First-principles data

Calculations on CrO (chromium(II) oxide) (No. 66) (absolute temperature 600 K) with r²SCAN+U yield a grain-interior phonon thermal conductivity parallel to a at 100 nm grain size of 14 W/m·K, a grain-interior phonon thermal conductivity parallel to b at 100 nm grain size of 14 W/m·K and a single-grain lattice thermal conductivity κl (c axis, 100 nm grain) of 12 W/m·K. Calculations on ZnMnScS4 (No. 74) (absolute temperature 300 K) with DFT-r2SCAN (remark: metallic, and in good metals electrons carry most of the heat; the lattice part leaves out scattering by electrons, so may be too high) yield a grain-interior phonon thermal conductivity parallel to a at 100 nm grain size of 3.4 W/m·K, a grain-interior phonon thermal conductivity parallel to b at 100 nm grain size of 3.0 W/m·K and a single-grain lattice thermal conductivity κl (c axis, 100 nm grain) of 2.9 W/m·K. Calculations on SnTe (R3m) (at 300 K) with r²SCAN+rVV10 (remark: These force constants put the top of the spectrum at 143 cm⁻¹, where frozen waves give 133, so the fit is doubtful) yield a grain-interior phonon thermal conductivity parallel to a at 100 nm grain size of 2.3 W/m·K, a grain-interior phonon thermal conductivity parallel to b at 100 nm grain size of 2.3 W/m·K and a single-grain lattice thermal conductivity κl (c axis, 100 nm grain) of 2.2 W/m·K. Calculations on YVOSe2 (No. 12) (absolute temperature 300 K) with DFT-r2SCAN yield a grain-interior phonon thermal conductivity parallel to a at 100 nm grain size of 2.4 W/m·K, a grain-interior phonon thermal conductivity parallel to b at 100 nm grain size of 3.4 W/m·K and a single-grain lattice thermal conductivity κl (c axis, 100 nm grain) of 1.9 W/m·K.